DFT results

Crystal  System  Method  Remark  Energy of the transition state less that on the clean surface, both relative to the gas [eV]
reaction Ru(hfac)2(CO)2* → Ru(hfac)2(CO)* + CO* on Ru(0001) precovered with 12.6 Si per nm²  1.59 nm² cell, hfac: hexafluoroacetylacetonate  optB88-vdW//rev-vdW-DF2  the same calculation in rev-vdW-DF2 missed its lab check on clean surfaces' barriers; the layer has a lower arrangement that the search missed; the surface itself rearranges; the search may have missed a lower arrangement of the layer; it binds differently on the clean surface  2.64
RhCl(PF₃)₂(a) → RhCl(PF₃)(a) + PF₃(a) on boron-precovered rhodium (111) at 23.5 B nm⁻²  1.57 nm² surface supercell  optB88-vdW//rev-vdW-DF2  the same calculation in rev-vdW-DF2 missed its lab check on clean surfaces' barriers; the layer has a lower arrangement that the search missed; the barrier may be far too high, as the path may not begin at the reactant's lowest pose; the surface itself rearranges; the search may have missed a lower arrangement of the layer; the clean surface's value is doubtful  0.10
the reaction AlH3(N(CH3)3)* → AlH2(N(CH3)3)* + H* on Mo(110) precovered with 2.3 acac per nm²  1.75 nm² cell, acac: acetylacetonate  r2SCAN+rVV10//rev-vdW-DF2  the same calculation in rev-vdW-DF2 missed its lab check on clean surfaces' barriers; the layer has a lower arrangement that the search missed; the clean surface's cell may differ in width  0.44
the reaction WOF* → WF* + O* on Si-terminated tetragonal WSi2(112) precovered with 9.6 O per nm²  1.24 nm² cell  RPBE//rev-vdW-DF2  the layer has a lower arrangement that the search missed; the barrier may be too high, as the path starts above the reactants' lowest state; the saddle has no imaginary mode on a rigid slab; the surface itself rearranges; the layer rearranges into a higher form than its reference, and a lower one may exist; the search may have missed a lower arrangement of the layer; may include a further rebuilding of the surface; the barrier may be too low, as DFT didn't follow the whole path  1.21
reaction Ir(cod)(Cp)* → Ir(cod)* + (Cp)* on Ir(211) precovered with 7.7 O per nm²  1.82 nm² cell, cod: 1,5-cyclooctadiene  RPBE//rev-vdW-DF2  the clean surface's value is doubtful; the clean surface was searched harder than the layer; DFT didn't follow the whole path; it binds differently on the clean surface  1.10
reaction Pt(CO)* → Pt* + CO* on Si-terminated PtSi(011) (axes b < a < c) precovered with 12.7 Pt per nm²  1.58 nm² surface supercell  optB88-vdW//rev-vdW-DF2  the same calculation in rev-vdW-DF2 missed its lab check on clean surfaces' barriers; the layer has a lower arrangement that the search missed; the barrier may be too high, as the path starts above the reactants' lowest state; the surface itself rearranges; counts from the reactant's rearranged layer; the top may be too high, as its layer is in a higher form than the reactant's; the layer is metastable  -0.77
AlH(CH₃)₂* → Al(CH₃)₂* + H* on NiAl(110) (Al/Ni-terminated) with 1.2 nm⁻² of preadsorbed 1,4-diisopropyl-1,4-diazabutadiene  1.64 nm² cell, iPr-dad: 1,4-diisopropyl-1,4-diazabutadiene  rev-vdW-DF2  this method missed its lab check on clean surfaces' barriers; the clean surface's cell may differ in width  -0.08
the reaction Co(iPr-dad)2* → Co(iPr-dad)* + iPr-dad* on Si-terminated CoSi2(111) precovered with 16.1 Si per nm²  1.49 nm² cell, iPr-dad: 1,4-diisopropyl-1,4-diazabutadiene  optB88-vdW//rev-vdW-DF2  the same calculation in rev-vdW-DF2 missed its lab check on clean surfaces' barriers; the surface itself rearranges; only an estimate, as no saddle converged; it binds differently on the clean surface  0.82